Simulation summary

Crystal & Space group & System & Method & Remark & Upper cutoff frequency for 50% of the cumulative phonon thermal conductivity [THz] & Mean free path below which phonons carry 50% of the heat [nm] \\
\hline
zinc-blende GaSb & F-43m & Fe on Ga's site, charge -1, 4 unpaired electrons, no free-carrier scattering, 1e20 defects/cm³, 300 K, relaxation-time approximation & r2SCAN + T-matrix and Boltzmann transport & this method missed its lab check on dopants that give free carriers; the defect's scattering is probably a little low; leaves out scattering by the defect's spin or reorientation & 1.1 & 400 \\
3C-SiC & - & $\mathrm{Co_{C}}$, RTA, T = 300 K, q = +2, S = 1/2, Co displaced into an interstitial-vacancy-like configuration, defect density 1e20 cm⁻³, without electron-phonon scattering & r2SCAN + T-matrix and Boltzmann transport & this method missed its lab check on dopants that give free carriers; the defect's scattering is probably a little low; leaves out scattering by the defect's spin or reorientation; may not be converged in the phonon mesh; rough, as a distortion around the defect is nearly unstable & 1.9 & 900 \\